Computed values

Mg₂NiAg (Fm3̄m) by BEEF-vdW -> elastic tensor component C44 49.56 GPa, Hill-averaged Poisson ratio 0.320
La₃ZnIn₂ (P4/mmm) by PET-MAD-S 1.6 (machine-learned potential) -> elastic tensor component C44 25.91 GPa, Hill-averaged Poisson ratio 0.354, longitudinal sound velocity v_l (polycrystalline) 2.945 km s⁻¹, isotropic aggregate V_S 1.401 km s⁻¹, Debye temperature from elastic constants 153.1 K
Cu2Si (P-62m) by PET-MAD-S 1.6 (machine-learned potential) -> elastic tensor component C44 20.67 GPa, Hill-averaged Poisson ratio 0.366, longitudinal sound velocity v_l (polycrystalline) 4.994 km s⁻¹, isotropic aggregate V_S 2.295 km s⁻¹, Debye temperature from elastic constants 336.6 K
chalcopyrite MgSiP2 (I-42d) by PBEsol -> elastic tensor component C44 50.03 GPa, Hill-averaged Poisson ratio 0.315, longitudinal sound velocity v_l (polycrystalline) 7.188 km s⁻¹, isotropic aggregate V_S 3.739 km s⁻¹, Debye temperature from elastic constants 453.6 K